{"formula": "gas-phase oxidative addition Ir(acac)(cod) + SiH2Cl2 -> Ir(SiH2Cl)(acac)(cod)Cl (acac = acetylacetonate, cod = 1,5-cyclooctadiene)", "case": "acac: acetylacetonate, cod: 1,5-cyclooctadiene", "xc": "PW6B95-D3(BJ)//ωB97X-D3(BJ)", "remark": "the same calculation in ωB97M-V missed its lab check on transition metals' reaction enthalpies", "ΔH_rxn at 298 K [kJ/mol]": -22.0}